## In$_2$Cd (I4/mmm), on the lattice of Hg2Cd
PBEsol results
remark: doubtful
Fermi-surface average of v$_F$: 12.76 10⁵ m/s

## FeNi2O4 (Fd-3m), +1.5% biaxial strain in the (001) plane
PBE results
remark: doubtful
volume: 9.6 A^3/atom